Computed values

Formula  Symmetry  System  Method  Result
Nb4Co3Ir  I4/mmm  -4.5% axial strain along [110] at fixed cross-section  DFT (LDA)  density of states within about 0.2 eV of the Fermi level 0.872 states/eV per atom; energy relative to the unstrained cell 27.73 meV/atom; uniaxial stress, positive in tension -14.85 GPa
TaNbMo  Imma  -  optB86b-vdW  density of states within about 0.2 eV of the Fermi level 0.480 states/eV per atom
TiPdAl  P-62m  -  DFT-r2SCAN  density of states within about 0.2 eV of the Fermi level 0.662 states/eV per atom
2Ha-tantalum(IV) selenide  -  -  HSE06+D3(BJ)  density of states within about 0.2 eV of the Fermi level 0.647 states/eV per atom